First-principles data

TiCo2Al2 (I4mm), (100) surface, 11.2 Å film
functional: r2SCAN+rVV10
N(E) within ~0.2 eV of E$_F$: 0.436 states/eV per atom
spin polarization around the Fermi energy: 33.45 %
maximum local spin moment: 1.746 μ_B

BaMoSbO$_6$(11-20) surface (P312), 5.4 Å thick film
functional: PBEsol
remark: doubtful: the cell's symmetry or starting geometry may have kept it from a lower structure
calculated band gap: 0.0 eV

Sr$_2$CN$_2$F$_2$ (P-3m1), substitutional S on the F site, site fraction 1/8
functional: LDA
net spin magnetisation per cell: 0.999 μ_B
maximum local spin moment: 0.449 μ_B

Ti$_7$RhAl$_4$C$_4$ (P-3m1), middle pair
functional: HSE06
N(E) within ~0.4 eV of E$_F$: 0.331 states/eV per atom

PtSSe (Pm), isolated sheet, 1-layer-thick film
functional: rVV10
E$_{vac}$ − E$_{VBM}$: 6.0 eV

HfIrRhSn (I-4m2), Ta substituting for Hf, 1 in 8
functional: HSEsol
N(E) within ~0.4 eV of E$_F$: 0.275 states/eV per atom

CrHfCN (P4/mmm), Ti substituting for Hf, 1 in 8
functional: HISS
net spin magnetisation per cell: 0.000 μ_B
maximum local spin moment: 2.654 μ_B

MoB (molybdenum monoboride) (C2/c), substitutional Ru on the Mo site, site fraction 1/14
functional: r2SCAN+SOC
substitution energy: 0.9 eV

Sc5CSe4 (I4/m), S substituting for Se, 1 in 12
functional: LDA
remark: doubtful: it includes the strain energy of another functional's geometry
substitution energy: -0.8 eV

HfTaNbC$_3$ (P4mm), neutral C vacancy (next to 1 Hf, 4 Nb and 1 Ta), calculated in a cell of 48 atoms
functional: MS-PBEl
N(E) within ~0.4 eV of E$_F$: 0.290 states/eV per atom

Ga6As5Sb (P3m1), Ge substituting for Sb, 1 in 4
functional: r²SCAN
remark: doubtful: the moment doesn't fit the electron count, so bands are partly filled on this k-mesh
net spin magnetisation per cell: 0.556 μ_B
maximum local spin moment: 0.065 μ_B

InSb$_5$Se$_4$Te$_5$ (Cm), isolated sheet, 2 layers thick
functional: sX-LDA
calculated min. direct gap: 0.661 eV

Ta$_2$CN(1 1 0) surface (Cmc2$_1$), 4.1 Å thick film
functional: mBEEF
work function Φ: 3.0 eV

InGa$_6$Sb$_7$ (P1), neutral Sb vacancy (site 5 of 7), relative to the pure elements, supercell of 28 atoms
functional: PBEsol
remark: doubtful: a label or description may not fit the structure that was computed
formation energy: 2.6 eV

B2 ScIr(1 1 0) surface (Pm-3m), 13.5 Å thick film
functional: r2SCAN+rVV10
work function Φ: 4.3 eV

Cd$_2$Zn$_3$S$_2$Se$_3$ (Imm2), substitutional Sb on the Zn site (next to 2 S and 2 Se), site fraction 1/9
functional: r²SCAN
unit-cell edge length a: 4.151 Å
lattice parameter b: 4.029 Å
unit-cell edge length c: 29.13 Å
average distance from the impurity site to the 4 nearest atoms: 2.786 Å
volumetric strain based on volume per atom: 2.981 %

InAl3Sb4 (Cm), (010) surface, 11.1 Å film
functional: PBEsol
calculated min. direct gap: 0.878 eV

CoNi$_3$(1 0 0) surface (Imm2), 3.7 Å thick film
functional: PBEsol
specific surface energy: 2.8 J/m^2

MnBiS$_2$Cl(0 1 0) surface (Pnma), 3.8 Å thick film
functional: PBEsol+DMFT
remark: not the ground state
maximum long-time d-shell magnetic moment in the paramagnetic phase: 4.844 μ_B
max. instantaneous d moment: 4.860 μ_B

ordered HgSe$_{0.2}$Te$_{0.8}$ (Cm), substitutional Cd on the Hg site (site 5 of 5), site fraction 1/15
functional: PBEsol
substitution energy: -0.4 eV

KLiNb$_2$O$_6$ (R3)
functional: SevenNet-0 (machine-learned potential)
remark: doubtful: the cell and its end members may not have kept one structure
ΔE$_{mix}$ vs. R-3 LiNbO$_3$ and R-3 KNbO$_3$: 11.77 meV atom⁻¹

hexagonal gallium nitride, substitutional Cl on the N site, 25% Cl doping
functional: r2SCAN-L
calculated energy gap between occupied and unoccupied states: 0.000 eV

In$_3$Al$_5$PAs$_7$ (Pm), neutral Al vacancy (site 2 of 5), calculated in a cell of 32 atoms
functional: HSE06
calculated widest gap in the density of states around E$_F$: 0.984 eV
calculated energy gap between occupied and unoccupied states: 0.000 eV

Y$_2$Cu$_4$GaAl$_3$ (P-4m2), substitutional Si on the Ga site, site fraction 1/4
functional: r²SCAN
unit-cell edge length a: 4.090 Å
unit-cell edge length c: 10.11 Å
average distance from the impurity site to the 4 nearest atoms: 2.400 Å
volumetric strain based on volume per atom: -0.577 %